Simulation summary

formula	method	remark	interlayer distance at the interface [Å]
TiN(001)/baddeleyite-structured HfO₂(111) stack	r²SCAN+rVV10	-	1.95
Ta(110)/Ca-terminated CaZrO₃(010) stack	r²SCAN+rVV10	-	2.35
Au(111) on CeO2(110) (fluorite structure)	r²SCAN+rVV10	-	2.55
Ni(111)/BaSO₄(001) stack	r²SCAN+rVV10	-	2.15
Zn(0001)/Si₂N₂O(110) stack	r²SCAN+rVV10	-	2.15
Ag(111)/BeAl₂O₄(101) stack	r²SCAN+rVV10	-	1.78
NiAl(110)/AlN(11−20) stack	r²SCAN+rVV10	-	2.04
V(110)/SrF₂(110) stack	r²SCAN+rVV10	-	2.37
Mg(0001)/Sc₂O₃(110) stack	r²SCAN+rVV10	-	2.00
Pd(111)/MoSi₂(101) stack	r²SCAN+rVV10	-	1.74
CuAu(101)/Sn-terminated SrSnO₃(010) stack	r²SCAN+rVV10	-	2.00
NiAl(110)/Zr-terminated SrZrO₃(101) stack	r²SCAN+rVV10	-	2.09
In(101)/rutile-structured SiO₂(110) stack	r²SCAN+rVV10	-	2.40
Ta(110) on C(111) (diamond structure)	r²SCAN+rVV10	-	1.98
Ag(111)/Zr-terminated CaZrO₃(010) stack	r²SCAN+rVV10	-	2.35
Co(0001) on LaInO3(001) (orthorhombic perovskite structure)	r²SCAN+rVV10	-	1.42
Rh(111)/CdF₂(110) stack	r²SCAN+rVV10	-	2.26
V(110)/LaAlO₃(10−10) stack	r²SCAN+rVV10	the interface didn't stay intact	1.19
CuPd(110) on KCl(110) (rock salt structure)	r²SCAN+rVV10	-	2.57
Rh(111) on C(111) (diamond structure)	r²SCAN+rVV10	-	1.93
Rh(111)/HfN(001) stack	r²SCAN+rVV10	-	2.35
Cu(001) on HfSiO4(100) (zircon structure)	r²SCAN+rVV10	-	1.77
CuZn(110)/VC(110) stack	r²SCAN+rVV10	-	2.00
Bi(0001)/baddeleyite-structured ZrO₂(−111) stack	r²SCAN+rVV10	-	2.29